{"formula": "K2AmTeO6", "sg": "Fm-3m", "xc": "DFT-r2SCAN", "principal EFG component Vzz at the O site [×10²¹ V/m²]": 12.4, "asymmetry parameter η of the O EFG tensor": 0.03, "O NQCC (absolute value) [MHz]": 7.67, "highest ν_NQR(O) [MHz]": 2.30}
{"formula": "Ni2RhPt", "sg": "P4/mmm", "xc": "DFT-r2SCAN", "principal EFG component Vzz at the Rh site [×10²¹ V/m²]": -0.56}
{"formula": "La2IrGa2", "sg": "C2/m", "xc": "DFT-r2SCAN", "principal EFG component Vzz at the Ir site [×10²¹ V/m²]": -36.9, "asymmetry parameter η of the Ir EFG tensor": 0.68, "Ir NQCC (absolute value) [MHz]": 728, "highest ν_NQR(Ir) [MHz]": 391}
{"formula": "ScRh2Pt", "sg": "P4/mmm", "xc": "DFT-r2SCAN", "principal EFG component Vzz at the Pt site [×10²¹ V/m²]": -11.8, "asymmetry parameter η of the Pt EFG tensor": 0.00}
{"formula": "SrCa2Al2", "sg": "C2/m", "xc": "DFT-r2SCAN", "principal EFG component Vzz at the Sr site [×10²¹ V/m²]": 6.09, "asymmetry parameter η of the Sr EFG tensor": 0.46, "Sr NQCC (absolute value) [MHz]": 44.9, "highest ν_NQR(Sr) [MHz]": 7.36, "principal EFG component Vzz at the Ca site [×10²¹ V/m²]": 2.96, "asymmetry parameter η of the Ca EFG tensor": 0.64}
{"formula": "IrPt2Sn4", "sg": "R-3m", "xc": "DFT-r2SCAN", "principal EFG component Vzz at the Ir site [×10²¹ V/m²]": -20.9, "asymmetry parameter η of the Ir EFG tensor": 0.00, "Ir NQCC (absolute value) [MHz]": 412, "highest ν_NQR(Ir) [MHz]": 206, "principal EFG component Vzz at the Pt site [×10²¹ V/m²]": -16.1, "asymmetry parameter η of the Pt EFG tensor": 0.00}
{"formula": "Sr2Cu3Au", "sg": "Fmmm", "xc": "DFT-r2SCAN", "principal EFG component Vzz at the Au site [×10²¹ V/m²]": 23.5, "asymmetry parameter η of the Au EFG tensor": 0.01, "Au NQCC (absolute value) [MHz]": 310, "highest ν_NQR(Au) [MHz]": 155}
{"formula": "Hf3Zr3AuSb2", "sg": "P-62m", "xc": "DFT-r2SCAN", "principal EFG component Vzz at the Au site [×10²¹ V/m²]": 8.96, "asymmetry parameter η of the Au EFG tensor": 0.00, "Au NQCC (absolute value) [MHz]": 118, "highest ν_NQR(Au) [MHz]": 59.2}
{"formula": "PuIr3B2", "sg": "P6/mmm", "xc": "DFT-r2SCAN", "principal EFG component Vzz at the Ir site [×10²¹ V/m²]": -4.27, "asymmetry parameter η of the Ir EFG tensor": 0.70, "Ir NQCC (absolute value) [MHz]": 84.2, "highest ν_NQR(Ir) [MHz]": 45.5, "principal EFG component Vzz at the B site [×10²¹ V/m²]": 0.21}
{"formula": "Ag2HgSnTe2S2", "sg": "Fmm2", "xc": "r2SCAN+rVV10", "principal EFG component Vzz at the Hg site [×10²¹ V/m²]": -10.5, "asymmetry parameter η of the Hg EFG tensor": 0.71, "Hg NQCC (absolute value) [MHz]": 98.4, "highest ν_NQR(Hg) [MHz]": 53.2}
{"formula": "La5AuSn2", "sg": "Pbam", "xc": "DFT-r2SCAN", "principal EFG component Vzz at the Au site [×10²¹ V/m²]": -14.6, "asymmetry parameter η of the Au EFG tensor": 0.22, "Au NQCC (absolute value) [MHz]": 193, "highest ν_NQR(Au) [MHz]": 97.1}
{"formula": "Os3Sn7", "sg": "Im-3m", "xc": "DFT-r2SCAN", "principal EFG component Vzz at the Os site [×10²¹ V/m²]": -16.0, "asymmetry parameter η of the Os EFG tensor": 0.00, "Os NQCC (absolute value) [MHz]": 333, "highest ν_NQR(Os) [MHz]": 166}
{"formula": "HoAu4", "sg": "I4/m", "xc": "DFT-r2SCAN", "principal EFG component Vzz at the Au site [×10²¹ V/m²]": -8.23, "asymmetry parameter η of the Au EFG tensor": 0.61, "Au NQCC (absolute value) [MHz]": 109, "highest ν_NQR(Au) [MHz]": 57.7}
{"formula": "ordered Rb0.5K1.5AuSb", "sg": "Pm", "xc": "r2SCAN+rVV10", "principal EFG component Vzz at the Au site [×10²¹ V/m²]": -48.3, "asymmetry parameter η of the Au EFG tensor": 0.03}
{"formula": "NiPtCuGa", "sg": "Pmmm", "xc": "DFT-r2SCAN", "principal EFG component Vzz at the Pt site [×10²¹ V/m²]": -19.6, "asymmetry parameter η of the Pt EFG tensor": 0.48}
{"formula": "Cs4AuI7", "sg": "C2/m", "xc": "r2SCAN+rVV10", "principal EFG component Vzz at the Au site [×10²¹ V/m²]": -27.7, "asymmetry parameter η of the Au EFG tensor": 0.16, "Au NQCC (absolute value) [MHz]": 367, "highest ν_NQR(Au) [MHz]": 184}